{"formula": "otherwise pristine mixed-dimer InP(001)(2×4)", "case": "reaction AsH2C(CH3)3(g) + Cl* → AsHC(CH3)3* + HCl(g) (exchange with a surface group; the molecule's H atom bonds to the surface group's Cl atom, and the rest of the molecule stays on the surface) at a surface In atom, a neighbouring P bears H, 2.77 nm² cell", "xc": "HSE06-D3(BJ)//r2SCAN+rVV10", "remark": "its k-points omit Γ, so the gap may be too wide", "calculated gap of the thin slab with its surface states (before the step) [eV]": 1.65, "highest occupied level of the slab (before the step, relative to vacuum) [eV]": -5.16, "lowest unoccupied level of the slab (before the step, relative to vacuum) [eV]": -3.51, "calculated gap of the thin slab with its surface states (at the transition state) [eV]": 1.27, "calculated gap of the thin slab with its surface states (after the step, with any gaseous product gone) [eV]": 1.19, "highest occupied level of the slab (after the step, with any gaseous product gone, relative to vacuum) [eV]": -3.93}
{"formula": "β-Si3N4(0001) terminated with 6.0 NH2 and 6.0 NH groups per nm²", "case": "reaction N-H* + SiMe2Cl2 → N-SiMe2Cl* + HCl (first ligand exchange), 1.50 nm² cell", "xc": "r2SCAN+rVV10", "calculated gap of the thin slab with its surface states (before the step) [eV]": 3.70}